compound; functional; result
Ag(111) on SrMoO3(110) (cubic perovskite structure); r2SCAN+rVV10; "reversible work per unit area to separate the interface into two free surfaces 1.06 J/m2; adhesion energy W_ad (capped at twice the metal's surface energy) 1.06 J/m2; contact angle 98 degrees; equilibrium interfacial distance d_0 2.16 Å"
Fdd2 Sr3P4(010) on P-3m1 HfSe2(0001); r2SCAN+rVV10; "work per unit area to separate the interface into two free surfaces 0.49 J/m2; minimum interfacial distance 2.99 Å; interface dipole -1.83 eV"